Simulation summary

Rb3KS2 (space group P-4m2), P substituting for S, 1 in 8 by SCAN0 -> calculated gap between the highest occupied and lowest unoccupied levels 2.413 eV, total magnetic moment per cell 1 Bohr magnetons
Ge3Te4 (space group No. 166), two-dimensional (2D) nanosheet, 1-layer by r²SCAN+rVV10 (remark: doubtful) -> density of states within about 0.2 eV of the Fermi energy 0.552 states/eV per atom
Mn4Co3Ni (space group No. 139) by PET-OMat-S (machine-learned potential) (remark: without LO-TO splitting) -> highest-frequency Γ mode without LO–TO splitting 280 1/cm
GdPt2Si2 (space group No. 129) by DFT-r2SCAN -> magnetic moment per atom 1.43 μB per atom